First-principles data

According to r2SCAN+rVV10 with HSE06 band edges, Fm-3m Pt(110) on Cmc21 HfGeTe4(010) (remark: this method failed a lab check: a barrier's change between two metals on one substrate) has an n-type Schottky barrier of 0.30 eV and a p-type Schottky barrier of 0.35 eV.
According to r2SCAN with HSE06 band edges, an YGa contact to AlGaAs2(110) (remark: this method failed its lab check) has an n-type Schottky barrier of 0.42 eV and a p-type Schottky barrier of 1.32 eV.
At the r2SCAN with hybrid band edges level, a 1L MoS2 channel with an a-SiO1.45N0.36 dielectric (remark: a learned potential made the glass; this method failed its lab check) shows an electron injection barrier of 2.884 eV and a hole injection barrier of 2.424 eV.
According to r2SCAN meta-GGA, Te-doped type-B NiSi2/Si(111) interface (Te on Si site) (sheet concentration of 1.95×10¹⁴ atoms/cm²) (remark: an idealized interface; this method failed its lab check) has a Schottky barrier height for electrons of 0.20 eV and a Schottky barrier height to p-type material, φBp of 0.58 eV.
According to r2SCAN+rVV10 with HSE06 band edges, AlF3(10−10) (rhombohedral trifluoride structure) with a Zn(0001) overlayer has an n-type Schottky barrier of 2.04 eV.
At the r2SCAN with hybrid band edges level, a GaN channel with an a-Ba0.5Zn0.5O0.73N0.18 dielectric (remark: a learned potential made the glass; this method failed a lab check: barrier for electrons) shows an electron injection barrier of 0.304 eV.
According to r2SCAN with hybrid band edges, a GaN channel with an a-Tb0.6Si0.4O1.7 dielectric (remark: a learned potential made the glass; this method failed a lab check: barrier for electrons; 4f levels left out) has an electron injection barrier of 2.473 eV.
At the r2SCAN+rVV10 with HSE06 band edges level, cubic Mo3Si(100)/trirutile-type Bi2MgO6(100) (remark: this method failed a lab check: a barrier's change between two metals on one substrate) shows an n-type Schottky barrier of -1.26 eV and a p-type Schottky barrier of 2.33 eV.